First-principles data

PBE0-D3(BJ)//ωB97X-D3(BJ) run on homogeneous gas reaction in which SnCl4 and Zn(C2H5)2 swap ligands to yield Sn(C2H5)Cl3 and Zn(C2H5)Cl (remark: not checked against measurements) finished: ΔH_rxn at 298 K = -107.1 kJ/mol
PBEsol at r²SCAN's lattice run on diamond cubic silicon (space group Fd-3m, no. 227), B-vacancy complex, charge -1, C3v symmetry, local vibrational mode: the only one, 2-fold degenerate (remark: the ground state's spin is unsure) finished: vibrational wavenumber in the harmonic approximation using a cell with 64 sites = 686 1/cm
DFT (r2SCAN) run on monolayer of MoS2, with one top S in 16 missing, recoil ejection of S from the surface, kick along the outward normal to the S atom, which has 3 S-Mo bonds to the surface and is outermost, 1.40 nm² cell at 0 K (remark: not checked against measurements) finished: energy cost of removing a neutral sulfur atom with all atomic positions fixed = 6.09 eV
r²SCAN+rVV10 run on wurtzite Al0.75Sc0.25N with Zr on 18.8% of the cation sites and compensating vacancies on 6.25% of the cation sites, stress-free, one quasi-random Al24Sc12Zr9N48 cell (remark: this method missed its lab check) finished: squared thickness-mode coupling factor k_t² = 23.5 %
r²SCAN on r²SCAN+rVV10 geometries run on clean W(110), C atom (in C2H5; bonded to 2 H and C, and to 3 W of the surface) of reacted ZnEt2 (split into C2H5Zn (on W) and C2H5 (on W)), adsorbed at an areal density of 0.88/nm² (remark: other products may be lower) finished: Q_Bader of C (ground state) = -0.53 e, Bader charge of C with the core hole (hole charge included) = -1.24 e, Bader electron gain ΔN of the adsorbate in response to core ionization (overestimates the transferred charge) = 0.67
B2GP-PLYP-D3(BJ)//ωB97X-D3(BJ) run on gas-phase dissociative electron attachment e⁻ + Nb(NEt2) → Nb⁻ + NEt2 (remark: not checked against measurements; an atom's spin-orbit lowering may be too small) finished: thermochemical threshold Eth(0 K) = 2.88 eV
hybrid DFT (HSE06) run on m-hafnium oxide, As substitutional on Hf, N↑ − N↓ equivalent to 0 μB at q = -3 and 1 μB at q = -4 (remark: one charge is never the lowest (negative U); the same atoms are lower as another defect; a lower electronic state was found; it has rearranged away from the named sites; such values missed their lab check) finished: lattice relaxation energy in charge state -3, starting from the relaxed structure of charge state -4 = 2.92 eV
RPBE//rev-vdW-DF2 run on reaction Ni(CO)4* → Ni(CO)3* + CO* on Ni/Si-terminated NiSi(111) precovered with 2.6 H per nm², supercell area of 1.16 nm² (remark: only an estimate, as no saddle converged) finished: ETS − E(gas-phase reactant) = 0.55 eV
PBE0-D3(BJ)//ωB97X-D3(BJ) run on dissociation of NOI into NI and O in the gas phase (remark: not checked against measurements) finished: BDE at 0 K = 5.42 eV
HSE06 (partly with r²SCAN force constants) + T-matrix and Boltzmann transport run on beta-gallium oxide, Au substitutional on Ga, 1×10²⁰ cm⁻³ defects of charge +2 on octahedral gallium sites, 300 K, within the RTA, free-carrier scattering omitted (remark: the same calculation in r2SCAN missed its lab check on dopants that give free carriers; the defect's scattering is probably a little low) finished: frequency up to which the spectral thermal conductivity integrates to 50% of κ_lat = 2.1 THz, Λph at 50% cumulative κph = 72 nm
r²SCAN with HSE06 band edges run on bixbyite yttrium oxide, As in an interstitial position, growth conditions chosen to minimise the dopant's formation energy, As chemical potential 0 eV referenced to the element (remark: a lower state may be missing; not checked against measurements) finished: defect formation energy at the valence band maximum (q = +2) = -0.72 eV, defect formation energy at the valence band maximum (q = +1) = 1.63 eV, defect formation energy at the valence band maximum (q = 0) = 5.57 eV, defect formation energy at the valence band maximum (q = -1) = 8.67 eV, defect formation energy at the valence band maximum (q = -2) = 12.75 eV, defect formation energy at the valence band maximum (q = -3) = 16.65 eV
CCSD(T)//ωB97X-D3(BJ) run on gas-phase dissociative ionization e⁻ + InH2(OiPr) → InH2 + OiPr⁺ (rearranged) + 2 e⁻ (remark: not checked against measurements) finished: thermochemical threshold Eth(0 K) = 9.20 eV
LC-ωPBE-D3(BJ)/SMD//B3LYP-D4 with no outer waters run on aqueous conversion of [Co(C3H2O4)2(H2O)2]²⁻ (octahedral, quartet, ligand bound by 4 carboxyl O) to [Co(C3H2O4)2(H2O)3]²⁻ (octahedral, quartet, ligand bound by 3 carboxyl O), balanced by liquid water; ligand, in any protonation state: malonate (remark: not checked against measurements) finished: standard ΔG at 25 °C = 21.4 kJ/mol
ωB97M-V/SMD//B3LYP-D4 run on the second transition state in the aqueous cleavage of the Al-N bond of Al(OH)2(H2O)-NHAl(OH)2(H2O) (a cluster model of AlN) by HO2⁻ (keeping its O-O bond), 3 further explicit waters, etchant at 1 mol/L, a path on which the metal first binds the new group; at this point: Al-N breaks finished: Wiberg bond index (WBI) for the Al-N bond to the departing group = 0.11, partial charge on the central Al from IAO population analysis = 1.49 e, IAO-derived partial atomic charge on the N being displaced = -1.08 e
DLPNO-CCSD(T)/CBS//B3LYP-D4 plus ωB97M-V/SMD solvation run on breaking of the silicon-silicon bond in Si(OH)3-SiH3 (a molecular model of silicon) by liquid water, 2 additional explicit water molecules, pure water, associative mechanism (remark: this method missed its lab check) finished: Gibbs free energy of the reactant complex relative to the separated reactants at 25 °C = 17.3 kJ/mol, ΔG(INT1, adduct) at 25 °C relative to separated reactants = 107.8 kJ/mol, relative free energy at 25 °C of the adduct formed as the second intermediate, with the sum of the isolated reactants set to zero = 74.3 kJ/mol, Gibbs energy of the third transition state relative to the separated reactants (Si-Si breaks, 25 °C) = 110.3 kJ/mol, relative Gibbs energy of the post-reaction complex (25 °C, separated reactants as zero) = -96.7 kJ/mol
RPBE//rev-vdW-DF2 run on reaction SiClI* → SiCl* + I* on Si-terminated ZrSi2(021) (axes c < a < b) finished: activation barrier relative to the adsorbed reactant = 0.26 eV
ωB97M-V//ωB97X-D3(BJ) run on vapor-phase oxidative addition (OA) step Ni(CO)3 + NH3 → NiH(NH2)(CO)3 (remark: this method missed its lab check on transition metals' reaction enthalpies; a species has a lower, rearranged form) finished: ΔH_rxn at 298 K = 144.5 kJ/mol, reaction Gibbs free energy (T = 100 °C, p = 1 bar) = 194.0 kJ/mol, reaction Gibbs free energy (T = 200 °C, p = 1 bar) = 207.4 kJ/mol, reaction Gibbs free energy (T = 300 °C, p = 1 bar) = 220.6 kJ/mol, reaction Gibbs free energy (T = 400 °C, p = 1 bar) = 233.5 kJ/mol
ωB97X-D3(BJ) run on gaseous BeBr2⁺, doublet, cation of: beryllium dibromide finished: net Hirshfeld charge on the Be atom = 0.44 e, lowest net atomic charge on Br from Hirshfeld population analysis = 0.07 e, maximum Hirshfeld atomic charge q_max(Br) = 0.49 e, Hirshfeld ρs(Be) = 0.00, minimum Hirshfeld atomic spin population ρs(Br) = 0.14, highest Hirshfeld atomic spin density on any Br atom = 0.86
r²SCAN+rVV10 run on anatase TiO2 with 1 Pb for Ti and 1 O vacancy in 16 formula units, lowest arrangement found, stress-free, space group Pm, the ideal anatase cell's axes a ≤ b (remark: not checked against measurements; includes local shifts around the defects) finished: mean Ti polar displacement along the a axis = 0.024 Å, average Ti polar off-centering along b = 0.000 Å, average polar displacement of Ti along c = 0.028 Å
LAK run on FeAl6 (space group Cmcm), r2SCAN structure, axes b < a < c finished: Sharvin conductance per unit area through the (001) plane = 0.364 ×10¹⁵ S/m², Sharvin conductance per unit area through the (100) plane = 0.165 ×10¹⁵ S/m², Sharvin conductance per unit area through the (010) plane = 0.397 ×10¹⁵ S/m², Sharvin conductance per unit area through the (110) plane = 0.323 ×10¹⁵ S/m², Sharvin conductance per unit area through the (101) plane = 0.281 ×10¹⁵ S/m², Sharvin conductance per unit area through the (011) plane = 0.397 ×10¹⁵ S/m²
RPA@r²SCAN on r²SCAN+rVV10 geometries run on the 180° domain wall on (10-10) in wurtzite AlP, the zigzag inversion boundary IDB* (remark: not checked against measurements; in a short cell, with convergence untested) finished: wall energy = 218 mJ/m², domain-wall migration barrier per unit area = 468.0 mJ/m²
DFT (r2SCAN) run on O diffusion along the (11-21)[1-100] symmetric tilt grain boundary in hcp Ru (remark: this method missed its lab check) finished: sum of migration energy along [1-100] and any defect formation energy = 0.97 eV, sum of migration energy along [11-2-6] and any defect formation energy = 0.97 eV, activation energy difference relative to bulk diffusion, along the easiest direction = -0.16 eV, ΔQ + E_seg for the direction of lowest activation energy, with ΔQ = Qgb − Q_bulk = -0.77 eV
ωB97M-V//r²SCAN+rVV10 run on fluorinated alpha-Al2O3(0001), 15.3 F/nm², reaction AlI2* + F* + HI(g) → AlI3* + HF(g) at a top Al atom (originally bonded to 3 O and 3 F), 1.37 nm² supercell (remark: not checked against measurements) finished: reaction energy of the ligand's uptake = 0.92 eV
rev-vdW-DF2 run on substitutional Te on the Se site in freestanding GaSe monolayer (remark: a lower bound, as the guest's own compounds aren't counted; not checked against measurements) finished: zero-charge defect formation energy, gallium-rich growth conditions, solid Te as reference phase = -0.49 eV, zero-charge defect formation energy, selenium-rich growth conditions, solid Te as reference phase = 0.57 eV